Calculated properties

1. Ti3N4 (titanium(IV) nitride) (#12): GLLB-SC orientationally averaged effective hole mass (harmonic average) 0.756 m_0
2. HfS (hafnium monosulfide) (#109): BEEF-vdW min. optical phonon freq. at Γ (imag. as negative) 120.6 1/cm
3. P4Sn3 (#215): MACE-MPA-0 (machine-learned potential) (remark: without LO-TO splitting) highest-frequency Γ mode without LO–TO splitting 303 1/cm
4. AgZnInSe3 (Cm), on the lattice of AgCdInSe3: GW (G0W0 from r2SCAN) computed minimum vertical band gap 0.690 eV